Computed values

compound, symmetry, case, theory, remark, result
InAlZn2Rh2Ir2, #111, -, r²SCAN+SOC, doubtful, density of states N(E) averaged over approximately E_F ± 0.4 eV 0.307 states/eV per atom
MgAu14Al, P4/mmm, -, DFT-LDA, -, density of states N(E) averaged over approximately E_F ± 0.4 eV 0.318 states/eV per atom
MoSi2-type PdTi2, #139, "substitutional iron on the palladium site, 1 in every 9 substituted", r²SCAN+rVV10, -, density of states N(E) averaged over approximately E_F ± 0.4 eV 0.702 states/eV per atom
BaCa3Al8, P3m1, -, r²SCAN+SOC, -, density of states N(E) averaged over approximately E_F ± 0.4 eV 0.461 states/eV per atom
K3ZnF6, P-1, -, DFT (PBEsol), -, density of states N(E) averaged over approximately E_F ± 0.4 eV 0.663 states/eV per atom
Ga2PdY3Mg3, #157, "substitutional lanthanum on the yttrium site, 1 in every 9 substituted", DFT (PBEsol), -, density of states N(E) averaged over approximately E_F ± 0.4 eV 0.737 states/eV per atom
W2TaTi2N5, #156, "substitutional carbon on the nitrogen site (next to 3 Ta and 3 Ti), 1 in every 20 substituted", DFT (PBEsol), -, density of states N(E) averaged over approximately E_F ± 0.4 eV 0.426 states/eV per atom
orthorhombic CoLa2O4, #64, "neutral oxygen vacancy defect (6-fold site), 28-atom supercell", DFT (PBEsol), -, density of states N(E) averaged over approximately E_F ± 0.4 eV 0.299 states/eV per atom; spin polarisation near the Fermi level -68.00 %; total magnetic moment per cell 7.996 μ_B; max. atomic spin moment m_s 1.802 μ_B
Al7Ti, #225, "neutral titanium-on-aluminum antisite (next to 10 Al and 2 Ti), 32-atom supercell", TASK, -, density of states N(E) averaged over approximately E_F ± 0.4 eV 0.483 states/eV per atom
W2Ta3TiN6, #156, -, N12, -, density of states N(E) averaged over approximately E_F ± 0.4 eV 0.378 states/eV per atom; max. atomic spin moment m_s 0.000 μ_B
Mn3Fe6CoNi5, Cm, -, DFT (r2SCAN), -, density of states N(E) averaged over approximately E_F ± 0.4 eV 0.772 states/eV per atom; spin polarisation near the Fermi level -54.58 %; max. atomic spin moment m_s 3.405 μ_B
NbMoAl2, P4mm, -, r²SCAN+SOC, -, density of states N(E) averaged over approximately E_F ± 0.4 eV 0.650 states/eV per atom; energy relative to the composition-weighted average of MoAl and NbAl in their P4/nmm forms -1.419 meV atom⁻¹